formula & space group & case & theory & result \\
\hline
MgHfCo$_{2}$ & No. 225 & - & MS1 & D(E) averaged from about 0.2 eV below to about 0.2 eV above E$_{F}$ 0.200 states/eV per atom; avg. Fermi velocity v$_{F}$ 3.001 10⁵ m/s \\
LaNiAl & No. 12 & - & PBEsol & D(E) averaged from about 0.2 eV below to about 0.2 eV above E$_{F}$ 0.494 states/eV per atom; G$_{VRH}$ 35.92 GPa; E$_{Hill}$ 92.62 GPa; Poisson's ratio (Hill) 0.289; longitudinal sound velocity v$_{l}$ (polycrystalline) 4.433 km/s; speed of sound (shear waves, polycrystal) 2.413 km/s \\
AgInGa$_{5}$ & No. 123 & -2.4% biaxial strain parallel to (110) & PBEsol & D(E) averaged from about 0.2 eV below to about 0.2 eV above E$_{F}$ 0.389 states/eV per atom; elastic strain energy 0.783 meV per atom; mean biaxial stress (tension positive) -0.758 GPa \\
Ce$_{2}$N$_{2}$Cl$_{5}$ & No. 65 & - & PBEsol & D(E) averaged from about 0.2 eV below to about 0.2 eV above E$_{F}$ 1.097 states/eV per atom \\
HfTi$_{3}$P$_{2}$ & No. 107 & - & MS-PBEl & D(E) averaged from about 0.2 eV below to about 0.2 eV above E$_{F}$ 0.522 states/eV per atom \\
HfPtIn & P-62m & - & AM05 & D(E) averaged from about 0.2 eV below to about 0.2 eV above E$_{F}$ 0.287 states/eV per atom \\
Ta$_{5}$NbC$_{3}$ & No. 157 & with the lattice vectors of Hf$_{5}$NbC$_{3}$ & r2SCAN & D(E) averaged from about 0.2 eV below to about 0.2 eV above E$_{F}$ 0.293 states/eV per atom \\
Ta$_{2}$Ti$_{2}$BiSb & No. 107 & - & LDA & D(E) averaged from about 0.2 eV below to about 0.2 eV above E$_{F}$ 0.623 states/eV per atom \\